{"compound": "GaB2N2P", "space_group": "P3m1", "system": "at 4 GPa", "method": "HSE06@PBE", "computed direct gap E_g,dir [eV]": 1.754}
{"compound": "La2ZnSiO6", "space_group": "P4/mmm", "method": "MACE-MPA-0+D3(BJ) (machine-learned potential)", "volume [Å3/atom]": 11.3}
{"compound": "Ge2Ga2Te5", "space_group": "R3m", "method": "r²SCAN+rVV10", "remark": "doubtful", "density of states within about 0.2 eV of the Fermi energy [states/eV per atom]": 0.257}
{"compound": "Ni3SO6", "space_group": "R-3", "method": "PBE+U", "volume [Å3/atom]": 9.6}